We ran r2SCAN+rVV10 on Ga4GeSe7 (Pc, #7) and found that its n(Ga 4s) per atom summed over filled states is 1.0, its band center ε_4s − E_VBM of occupied Ga states is -7.03 eV, its n(Ga 4p) per atom summed over filled states is 1.7, its n(Ge 4s) per atom summed over filled states is 1.9, its band center ε_4s − E_VBM of occupied Ge states is -6.26 eV and its n(Ge 4p) per atom summed over filled states is 1.9. When SrGa4S7 (Pmn21, #31) is calculated with r²SCAN, the n(Ga 4s) per atom summed over filled states is 0.9, the band center ε_4s − E_VBM of occupied Ga states is -7.25 eV, the n(Ga 4p) per atom summed over filled states is 1.7, the n(S 3p) per atom summed over filled states is 4.7 and the band center ε_3p − E_VBM of occupied S states is -2.00 eV. When C18H11ClN3O4Re (P-1, #2) is calculated with r2SCAN+rVV10, the n(N 2p) per atom summed over filled states is 3.5, the band center ε_2p − E_VBM of occupied N states is -4.52 eV, the n(H 1s) per atom summed over filled states is 0.6, the band center ε_1s − E_VBM of occupied H states is -6.12 eV, the n(Cl 3p) per atom summed over filled states is 5.6 and the band center ε_3p − E_VBM of occupied Cl states is -2.12 eV. We ran r²SCAN on WPd4Pt (P2/m, #10) and found that its n(W 5d) per atom summed over filled states is 4.7, its occupied W 5d band centre relative to EF is -3.30 eV, its n(Pd 4d) per atom summed over filled states is 9.2, its occupied Pd 4d band centre relative to EF is -2.96 eV, its n(Pt 5d) per atom summed over filled states is 8.9 and its occupied Pt 5d band centre relative to EF is -3.86 eV. When Ca4InGe4 (C2/c, #15) is calculated with r²SCAN, the n(Ge 4p) per atom summed over filled states is 3.5 and the occupied Ge 4p band centre relative to EF is -2.26 eV. We ran r²SCAN on La3Pd2Ge4 (C2/m, #12) and found that its n(La 5d) per atom summed over filled states is 2.0, its occupied La 5d band centre relative to EF is -2.21 eV, its n(La 4f) per atom summed over filled states is 0.2, its occupied La 4f band centre relative to EF is -1.58 eV, its n(Pd 4d) per atom summed over filled states is 9.2 and its occupied Pd 4d band centre relative to EF is -3.27 eV. We ran r²SCAN on RbHPO3F (P21/c, #14) and found that its n(Rb 4p) per atom summed over filled states is 6.0, its band center ε_4p − E_VBM of occupied Rb states is -7.82 eV, its n(H 1s) per atom summed over filled states is 0.4, its band center ε_1s − E_VBM of occupied H states is -7.43 eV, its n(P 3p) per atom summed over filled states is 1.1 and its band center ε_3p − E_VBM of occupied P states is -4.67 eV. We ran r2SCAN+rVV10 on Y(SH)2Cl (P21/m, #11) and found that its n(Y 4d) per atom summed over filled states is 1.7, its n(H 1s) per atom summed over filled states is 0.5, its band center ε_1s − E_VBM of occupied H states is -5.00 eV, its n(S 3p) per atom summed over filled states is 4.6, its band center ε_3p − E_VBM of occupied S states is -2.61 eV and its n(Cl 3p) per atom summed over filled states is 5.5. When IrSi3As2 (P1, #1) is calculated with r²SCAN, the n(Ir 5d) per atom summed over filled states is 8.1, the band center ε_5d − E_VBM of occupied Ir states is -3.11 eV, the n(Si 3p) per atom summed over filled states is 2.6, the band center ε_3p − E_VBM of occupied Si states is -3.74 eV, the n(As 4s) per atom summed over filled states is 1.5 and the band center ε_4s − E_VBM of occupied As states is -11.10 eV. When C32H30CoN2O10 (P-1, #2) is calculated with r2SCAN+rVV10, the n(N 2p) per atom summed over filled states is 3.4, the band center ε_2p − E_VBM of occupied N states is -5.08 eV, the n(H 1s) per atom summed over filled states is 0.6, the band center ε_1s − E_VBM of occupied H states is -6.63 eV, the n(Co 3d) per atom summed over filled states is 7.2 and the band center ε_3d − E_VBM of occupied Co states is -1.79 eV. We ran r²SCAN on AgGa8Al5 (I-4, #82) and found that its n(Ag 4d) per atom summed over filled states is 9.8, its occupied Ag 4d band centre relative to EF is -5.23 eV, its n(Ga 4s) per atom summed over filled states is 1.1, its occupied Ga 4s band centre relative to EF is -6.17 eV, its n(Ga 4p) per atom summed over filled states is 2.1 and its occupied Ga 4p band centre relative to EF is -4.12 eV. We ran r²SCAN on Sc5Mg2Rh2Pd (P4/mbm, #127) and found that its n(Sc 3d) per atom summed over filled states is 1.8, its occupied Sc 3d band centre relative to EF is -1.82 eV, its n(Rh 4d) per atom summed over filled states is 8.5, its occupied Rh 4d band centre relative to EF is -2.82 eV, its n(Pd 4d) per atom summed over filled states is 9.3 and its occupied Pd 4d band centre relative to EF is -3.62 eV. We ran r²SCAN on Ba4LaTiNb3O15 (P3m1, #156) and found that its n(Ba 5p) per atom summed over filled states is 5.9, its band center ε_5p − E_VBM of occupied Ba states is -10.21 eV, its n(La 5d) per atom summed over filled states is 1.1, its band center ε_5d − E_VBM of occupied La states is -2.57 eV, its n(La 4f) per atom summed over filled states is 0.2 and its band center ε_4f − E_VBM of occupied La states is -1.55 eV. When Ac3Cu2RuO9 (C2/m) is calculated with r2SCAN+U, the n(Ru 4d) per atom summed over filled states is 5.5, the occupied Ru 4d band centre relative to EF is -5.46 eV, the n(O 2p) per atom summed over filled states is 4.8 and the occupied O 2p band centre relative to EF is -3.91 eV. When NH4Ti(C2O4)2·2H2O (P6422, #181) is calculated with r2SCAN+U+rVV10, the n(N 2p) per atom summed over filled states is 4.2, the band center ε_2p − E_VBM of occupied N states is -8.20 eV, the n(H 1s) per atom summed over filled states is 0.4, the band center ε_1s − E_VBM of occupied H states is -8.42 eV, the n(Ti 3d) per atom summed over filled states is 2.1 and the band center ε_3d − E_VBM of occupied Ti states is -2.78 eV. When FeIr2Ge4 (C2/m, #12) is calculated with r²SCAN, the n(Fe 3d) per atom summed over filled states is 6.7, the occupied Fe 3d band centre relative to EF is -3.00 eV, the n(Ir 5d) per atom summed over filled states is 8.1, the occupied Ir 5d band centre relative to EF is -3.19 eV, the n(Ge 4s) per atom summed over filled states is 1.5 and the occupied Ge 4s band centre relative to EF is -8.77 eV.